DFT results

When a surface Co atom (bonded to 7 Si, and to Si of the adsorbate; 0.4 Å below the adsorbate-free surface's top heavy atom) beside reacted SiCl4 (split into Cl2Si (on Co) and 2 × Cl (on Co and Si)) on pristine CoSi₂(111) terminated by a complete Si–Co–Si triple layer (coverage 0.91 per nm²) is calculated with r²SCAN on r²SCAN+rVV10 geometries (remark: other products may be lower), the ground-state QTAIM charge of Co is -1.14 e and the final-state partial charge on Co from Bader analysis, including the charge of the core hole is -0.81 e.
When a surface Co atom (bonded to 12 Co; 2.0 Å below the surface's top heavy atom; one of 16 alike) of Co(0001)-(1×1)-H with H in all fcc hollows is calculated with r²SCAN on r²SCAN+rVV10 geometries, the ground-state QTAIM charge of Co is 0.03 e, the final-state partial charge on Co from Bader analysis, including the charge of the core hole is -0.09 e, the local spin magnetic moment on Co in the ground state is 1.88 μ_B and the Co local spin moment in the core-ionized state is 0.46 μ_B.